DFT results

| Compound | Space group | Case | Functional | Result |
|---|---|---|---|---|
| monoclinic ZnSb2 | P2_1/c, monoclinic | - | MACE-MPA-0 (machine-learned potential) | E_form -0.05 eV atom⁻¹ |
| Ta4N5 | I4/m | Se substituting for N (5-fold site), 1 in 20 | r2SCAN meta-GGA | unit-cell parameter a 6.903 Å; c-axis lattice parameter 4.350 Å; doped-site bond distance d_avg, averaged over the 5 nearest neighbours 2.549 Å; ΔV_atom/V_atom 3.115 % |
| orthorhombic Zn2AuLa | Cmcm, orthorhombic | - | MACE-MPA-0 (machine-learned potential) | lowest zone-centre optic mode frequency (negative when imaginary) 50.07 cm⁻¹ |
| orthorhombic AgHfSc | Pnma, orthorhombic | - | DFT-LDA | density of states within about 0.4 eV of the Fermi energy 1.030 states/eV per atom |